DFT results

Zr3S5Te in P31m, free-standing 2D crystal, 3 layers / HSE06+D3 / theoretical smallest direct gap 1.884 eV